First-principles data

Calculations on SiHF3 on Mo(111) with detailed balance with unit sticking on rev-vdW-DF2 (remark: this method missed its lab check on binding energies; some starts fell apart, so it may be short-lived) yield a log10 of the desorption rate constant in s⁻¹ at 200 °C of 12.4, a log10 of the desorption rate constant in s⁻¹ at 300 °C of 12.8 and a log10 of the desorption rate constant in s⁻¹ at 400 °C of 13.0.

Calculations on V(NMe2)4 adsorbed on α-cristobalite SiO2(101) with 4.9 single silanols per nm² (coverage 0.61 per nm², reacted: VC8H26N4 (with H2 from the surface, on O)) with ωB97M-V//r2SCAN+rVV10 (remark: the same calculation in r2SCAN+rVV10 missed its lab check; other products may be lower) yield an adsorption energy with surface reaction, referenced to the gas-phase molecule (exothermic negative) of -2.11 eV.

With r²SCAN, we obtain for an O atom (neighbours Ga at 1.86 Å (which has 3 O), In at 2.10 Å (6 O), In at 2.25 Å (6 O); 2.81 Å from the defect) at interstitial H (charge -1; as H on metal; nearest metals Ga at 1.6 Å, Zn at 2.9 Å, Ga at 3.2 Å, In at 3.2 Å and Ga at 3.3 Å) in glassy InGaZnO4 (remark: not checked against measurements; a learned potential made the glass; usually not the lowest form at this charge; without the cell's charged background, about 0.2 eV higher per unit of positive charge; with the core hole its sign may differ) an O 1s binding energy shift in the initial-state approximation, relative to the O mean in the pristine film of -0.50 eV and a ΔEB(O 1s, initial state) with respect to the same site in the defect-free cell of -0.57 eV.

Calculations on one N2 molecule in Al2SiO5 with an amorphous structure (at one supercell's bottleneck, ringed by 4 Al, 2 Si and 6 O atoms and centred 1.57 Å from the nearest atom of the empty host, with a closest N–O contact of 2.40 Å) with PBE0-D3(BJ) on r2SCAN+rVV10 geometries (remark: not checked against measurements; a learned potential made the glass; bonds of the glass change; a lower path may be missing) yield an ETS − E_gas for permeation (TS: highest point of the easiest path through the glass, gas: free-gas reference state) of 3.21 eV and a diffusion barrier (highest point on the lowest-barrier path through the glass, relative to the lowest-energy site) of 3.08 eV.

Calculations on the point defect V_Si in sinoite (disilicon dinitride oxide) (charge -1, spin 1/2, about C1 symmetry, nucleus: Si with 2 O at 1.66 to 1.81 Å and 3 N at 1.81 to 2.01 Å, part of the defect, 3.55 Å from the atom with the most spin) with PBEsol on HSE06 geometries (remark: this charge is never the stable one) yield a Voronoi atomic spin population ρ of 0.000 electrons.

Calculations on the point defect As_Al in α-aluminum(III) oxide (off-centre As configuration, q = -2, n_def = 1 × 10^20 cm^-3, phonon–electron scattering omitted, directional avg.) with PBEsol (partly with r2SCAN force constants) + T-matrix and Boltzmann transport (remark: the same calculation in r2SCAN missed its lab check on dopants that give free carriers; the defect's scattering is probably a little low) yield a relative reduction in κph (300 K) of 35 % and an extra thermal resistivity at T = 300 K of 15 m K/kW.

Calculations on rock-salt SnSb (Fm-3m) (r2SCAN structure) with HSE06 + Boltzmann transport with a constant mean free path (remark: the same calculation in r2SCAN missed its lab check; without dispersion, so weakly bound layers or chains may lie too far apart) yield an ordinary RH at 295 K (low-field limit, negative if electron-like) of -1.32 ×10⁻¹⁰ m³/C.

Calculations on one tantalum atom on an unsupported 1H-WS2 monolayer with a pair of sulfur vacancies stacked directly above one another in the two faces with HSE06+rVV10 on r2SCAN+rVV10 geometries (remark: not checked against measurements) yield an out-of-plane migration barrier through the layer from the landing site of 4.02 eV.

Calculations on ZrCl3(H2O)4⁺ (aq) (pentagonal bipyramid, 2S+1 = 1) with ωB97M-V/SMD//B3LYP-D4 with 12 explicit outer waters yield a combined IAO charge of all outer-sphere H2O molecules of 0.64 e.

With r2SCAN+rVV10, we obtain for the band of the rock of NH2 bonded to Si (mixed with the rock of CH3 bonded to Si; 2 modes per cell) at the reacting site after the step N-H* + SiMe3(NMe2) → N-SiMe3* + HNMe2 on Si(100)-(2×1):H,NH2 (one of each per dimer, NH2 at the same end of every dimer in a row) (1.2 nm² surface cell) (remark: the product may have lower forms) an intensity-weighted band center in the harmonic approximation of 858 cm⁻¹ and a harmonic wavenumber with deuterium substituted for hydrogen of 636 cm⁻¹.

Calculations on AlH2(Me-amd) on Ru(0001) (Me-amd: N,N'-dimethylacetamidinate) with rev-vdW-DF2 (remark: some starts fell apart, so it may be short-lived) yield a change in zero-point energy upon adsorption of 0.01 eV, a q_ads (Bader) of 0.64 e, an adsorbate-induced work function change, one adsorbate per 1.02 nm² of -1.66 eV and an ω_max of the adsorbate (harmonic) of 3057 cm⁻¹.

Calculations on Sb in place of one Ti atom 1.8 Å below the Si-terminated C54-TiSi2(111) surface (axes a < b < c, Sb relaxes off the site) with rev-vdW-DF2 (remark: this method missed its lab check on pure metals; the clean surface is partly reconstructed) yield a substitution energy of Sb for Ti (Sb referenced to gas-phase SbH3 minus 3/2 H2, Ti to solid Ti) of 1.34 eV and a ΔE_seg (this site minus the equivalent site at 4.7 Å depth) of -2.19 eV.